DFT results

According to DFT (LDA), a (100)-oriented C1 Hf4 N2 surface [I4/mmm] (film thickness 4.5 Å) has a surface energy of 2.01 J/m2.
According to DFT-PBEsol, a (101)-oriented Ru3 Ta2 Ti1 surface [P4/mmm] (film thickness 11.6 Å) has a surface energy of 2.93 J/m2.
According to DFT-PBEsol, a (100)-oriented ordered Zr$_{0.5}$Ti$_{0.5}$O$_{2}$ surface [C2] (film thickness 4.9 Å) has a surface energy of 0.78 J/m2.
At the DFT (LDA) level, a (001)-oriented B11 ZrAg surface [P4/nmm] (film thickness 13.1 Å) (remark: doubtful: it includes the strain energy of another functional's geometry) shows a surface energy of 2.57 J/m2.
At the RPBE level, the (10-10) surface of HfTiN2 [P-3m1] (10.5 Å film) (remark: doubtful: it includes the strain energy of another functional's geometry) shows a surface energy of 1.58 J/m2.
At the DFT-PBEsol level, the (001) face of stranskiite (CuZn$_{2}$As$_{2}$O$_{8}$) (film thickness 12.6 Å) shows a surface energy of 0.29 J/m2.
According to DFT-PBE, a (110)-oriented B2 NiAl surface [Pm$\bar{3}$m] (film thickness 14.2 Å) has a surface energy of 1.74 J/m2.
According to DFT-PBE, the (100) surface of PdNiSi2 [Pmn21] (6.8 Å film) has a surface energy of 1.49 J/m2.
At the DFT-PBEsol level, the (100) surface of orthorhombic Cu2GeSe3 [Imm2] (4.0 Å film) shows a surface energy of 0.36 J/m2.
According to PET-OMat-S (machine-learned potential), a (10$\bar{1}$0)-oriented Co1 Cu1 Sn2 surface [P$\bar{3}$m1] (film thickness 3.4 Å) has a surface energy of 0.96 J/m2.
At the DFT (r2SCAN) level, a (11$\bar{2}$0)-oriented As2 Ga3 In1 Sb2 surface [P3m1] (film thickness 10.7 Å) shows a surface energy of 0.36 J/m2.
At the DFT-PBEsol level, a (100)-oriented Ta1 Te4 surface [P4/mcc] (film thickness 6.6 Å) (remark: doubtful: it includes the strain energy of another functional's geometry) shows a surface energy of 0.20 J/m2.
According to BLYP, a (010)-oriented C1 Mo2 surface [Pbcn] (film thickness 12.1 Å) (remark: doubtful: it includes the strain energy of another functional's geometry) has a surface energy of 2.41 J/m2.
At the CHGNet 0.3.0 (machine-learned potential) level, a (001)-oriented Co surface [Fm$\bar{3}$m] (film thickness 8.7 Å) shows a surface energy of 1.61 J/m2. Measurements on Co (Fm-3m) find a mean surface energy of 1.95 J/m² (solid-vapour, near melting point).
At the DFT (r2SCAN) level, a (11$\bar{2}$0)-oriented Mg1 S1 Se4 Zn4 surface [R3m] (film thickness 8.0 Å) (remark: doubtful: it includes the strain energy of another functional's geometry) shows a surface energy of 0.43 J/m2.
According to DFT-PBE, the (0001) face of akimotoite (MgSiO$_{3}$) (film thickness 9.1 Å) has a surface energy of 0.98 J/m2.
According to PET-MAD-S 1.6 (machine-learned potential), a (001)-oriented C3 Mo2 Nb2 Ta2 surface [C2/m] (film thickness 7.0 Å) has a surface energy of 2.44 J/m2.
At the PET-OMat-S (machine-learned potential) level, the (110) surface of zinc-blende GaN [F-43m] (11.1 Å film) shows a surface energy of 1.74 J/m2.
At the DFT-PBEsol level, the (10-10) surface of Ir2AlSi2 [P-3m1] (3.6 Å film) shows a surface energy of 2.22 J/m2.
According to DFT (LDA), a (010)-oriented Ni1 Si1 surface [Pmmn] (film thickness 16.3 Å) (remark: doubtful: it includes the strain energy of another functional's geometry) has a surface energy of 2.07 J/m2.
At the MACE-MPA-0 (machine-learned potential) level, a (111)-oriented antifluorite K$_{2}$S surface (film thickness 12.7 Å) shows a surface energy of 0.19 J/m2.
According to DFT-PBEsol, a (010)-oriented Ga1 In1 N4 Sc2 surface [P2$_{1}$/m] (film thickness 6.3 Å) has a surface energy of 2.03 J/m2.
According to MACE-MPA-0 (machine-learned potential), a (100)-oriented Ge1 Pd1 Pt1 Si1 surface [Pmn2$_{1}$] (film thickness 7.2 Å) has a surface energy of 1.22 J/m2.
According to DFT (r2SCAN), a (10$\bar{1}$0)-oriented wurtzite ZnO surface [P6$_{3}$mc] (film thickness 8.4 Å) has a surface energy of 1.10 J/m2.